Calculated properties

transition-state theory on r²SCAN+rVV10 gives the reaction Zn-O + H2 → Zn-H + H-O of one molecule with one Zn-O bond in ZnSnO₃ glass (for one 2.07 Å Zn–O bond chosen for a low-energy transition state, attacked Zn bonded to 4 O, leaving O bonded to 3 Zn and 1 Sn at 97°, 111° and 125° to that bond) (remark: not checked against measurements; a learned potential made the glass; other bonds change too; the search is unsure in glasses with a metal; reducing the cations instead may be far more favourable; includes a lasting rearrangement of the glass; no tunnelling or back reaction) a log10 of the rate per bond in s⁻¹ (in equilibrium with the gas at 1 bar, 400 °C) of 0.3 and a log10 of the rate per bond in s⁻¹ (in equilibrium with the gas at 1 bar, 900 °C) of 2.9.